Calculated properties

## VW2Si6(110) surface in No. 139, thickness t = 6.7 Å
r2SCAN+SOC results
γ_surf: 2.34 J m⁻²

## BaInO3 in No. 221, indium-site mercury (Hg_In), substituted fraction x = 1/7
DFT-HSE06 results
near-Fermi-level density of states (DOS, window half-width ≈ 0.4 eV): 0.482 states/eV per atom